DFT results

## trigonal Nb2W3Mo4(10-11) surface in P-3m1
r2SCAN results
surface energy: 3.33 J/m^2

## Sr3Ni2H9 in P-3m1
r2SCAN results
mass per unit volume: 4.27 g cm⁻³
signed distance to the hull of all other phases (positive above): 9 meV atom⁻¹
atomization energy per atom: 3.06 eV atom⁻¹
DOS at the Fermi level: 0.09 per eV per atom

## orthorhombic CoPd5Si3(131) surface in Amm2, non-spin-polarized
PBEsol results
surface energy: 1.72 J/m^2

## monoclinic Na2FeIrO6 in P2_1/c
r2SCAN+U results
remark: the magnetic order is undecided
net magnetic moment μ: 0.00 μB/atom